First-principles data

We ran DFT-r2SCAN on a Va_O (q = 0) center in monoclinic TaInO4 (in the oxygen-rich limit) and found that its E_f is 5.11 eV.
When a neutral S vacancy in Sc6AsS3 [P21/m] (S-rich) is calculated with DFT-r2SCAN, the E_f is 4.51 eV.
We ran DFT-r2SCAN on a neutral Fe vacancy in FePt2 [I41/amd] (Fe-rich) and found that its E_f is 1.51 eV.
When a neutral Cu vacancy in Cu2ZnIn2S5 [Cm] (Cu-rich) is calculated with DFT-r2SCAN, the E_f is 0.32 eV.
When a Va_Cu (q = 0) center in AlCd2CuTe4 [I-42m] (in the copper-rich limit) is calculated with r²SCAN+rVV10, the E_f is 0.40 eV.
When a neutral Te vacancy in BiSc6Te5 [C2/m] (Te-rich) is calculated with r²SCAN+rVV10, the E_f is 2.83 eV.
When a Va_N (q = 0) center in Hf2N [P4_2/mnm] (in the nitrogen-rich limit) is calculated with DFT-r2SCAN, the E_f is 3.88 eV.
We ran DFT-r2SCAN on a Va_Zn (q = 0) center in Zn4Pt2Ca [P4_2/mnm] (in the zinc-rich limit) and found that its E_f is 1.37 eV.
When a Va_C (q = 0) center in Nb2C [P-3m1] (in the carbon-rich limit) is calculated with DFT-r2SCAN, the E_f is 3.20 eV.
We ran DFT-r2SCAN on a Va_Cu (q = 0) center in In2HgCu2S5 [Cm] (in the copper-rich limit) and found that its E_f is 0.67 eV.
When a neutral O vacancy in LiTa3O8 [C2/c] (O-rich) is calculated with DFT-r2SCAN, the E_f is 6.11 eV.
We ran DFT-r2SCAN on a Va_Cu (q = 0) center in InCuSeS [I2_12_12_1] (in the copper-rich limit) and found that its E_f is 0.44 eV.